| compound | symmetry | system | theory | result |
|---|---|---|---|---|
| AlBO3 | P6_322, no. 182 | - | r2SCAN | electronic part of the relative permittivity at the r²SCAN level 3.10 |
| (PH4)Br·3HF | R3, no. 146 | - | r²SCAN+rVV10 | net magnetization 0.00 μB/atom |
| β-LiAl | - | spin-orbit: if heavy | anisotropic Eliashberg theory in r²SCAN | anisotropic Eliashberg Tc with the r2SCAN functional (incl. SOC correction, if any) 0.0 K |
| TlBa3Cu8Te2Se6 | P4/mmm, no. 123 | - | r2SCAN | V/N 22.6 Å³/atom |
| C1b MgAgAs(111) slab | - | - | r2SCAN | surface energy γ 0.58 J m-2 |
| Zn4GeO6 | R3, no. 146 | - | HSE06 | net magnetization 0.00 μB/atom |
| SrCa3Sb4S8F4 | P1, no. 1 | - | r²SCAN+rVV10 | compression modulus 31 GPa |
| Mg3ZnTi4O12 | R3 | - | r2SCAN | D_calc 4.23 g cm⁻³; formation energy with respect to competing phases 3 meV/atom; E_coh 6.07 eV atom⁻¹ |